Calculated properties

[MS0] PdSnTe4 (P2/m): electronic density of states near the Fermi level (within about 0.4 eV) = 0.441 states/eV per atom
[MACE-MPA-0 (machine-learned potential)] La8RuIrPt2 (P2/m), Ga substituting for Pt, 1 in 8: substitutional energy = 1.96 eV
[PET-OMat-S (machine-learned potential)] TiPt2Al4 (R-3m), (11-20) face, 10.7 Å thick: E_surf = 1.44 J/m2
[optB88-vdW] Li2CaZrAs4 (P4mm), neutral vacant Zr site, pure-element reservoirs, 32-atom supercell (remark: doubtful: it includes the strain energy of another functional's geometry): defect formation energy = 4.71 eV
[MS-PBEl] L12 TiAl3 (Pm-3m), (111) face, 11.4 Å thick (remark: doubtful: it includes the strain energy of another functional's geometry): E_surf = 0.98 J/m2
[DFT (PBEsol)] Fe6PdPt (P4/mmm) (remark: doubtful): magnetocrystalline anisotropy energy E_MCA (positive favors an easy axis) = 0.101 meV per atom, MAE per unit volume (positive for easy-axis anisotropy) = 1.310 MJ/m³
[HSE06 hybrid DFT] Li2Cd2In2Te5Se (P1): volume per atom = 32.6 Å3/atom
[PET-MAD-S 1.6 (machine-learned potential)] BaIr4In6 (I-42m): lowest zone-center optical phonon frequency (negative if imaginary) = 36.09 cm⁻¹
[r2SCAN+D3(BJ)] In12Se15S (R3m): a-axis length = 7.961 Å, lattice constant c = 38.28 Å
[r2SCAN meta-GGA] SrCa3Pd4 (P4/mmm), neutral vacant Sr site, 32-atom simulation cell: electronic density of states near the Fermi level (within about 0.4 eV) = 0.388 states/eV per atom
[vdW-DF2] In2GeSTe2 (I4mm), (100) surface, 8.4 Å film (remark: doubtful: the gap is so narrow that the bands may be crossed or inverted): calculated lowest direct bandgap = 0.499 eV
[HSE06 hybrid DFT] PtAgBi6 (R-3), (11-20) face, 10.5 Å thick: electronic density of states near the Fermi level (within about 0.2 eV) = 0.399 states/eV per atom